Computed values

Compound  Symmetry  Case  Theory  Remark  Result
CuPdLaCa  F-43m  Ba_La defect, 1-in-8 replacement  HSE06  -  density of electronic states g(E) within roughly 0.4 eV on either side of the Fermi level 0.538 states/eV per atom
TiAgCuMgS4  I-4  -  HLE17  doubtful  harmonic mean of the directional hole effective masses 1.687 m0
CuSr2O3  Immm  H_O defect (next to 1 Cu), 1-in-15 replacement  r2SCAN  -  ΔE_sub 3.6 eV
SnPdS4  P-1  -  r2SCAN+D3(BJ)  -  G_Hill 27.68 GPa; polycrystalline Young's modulus (Hill) 69.16 GPa; Poisson's ratio (Hill) 0.249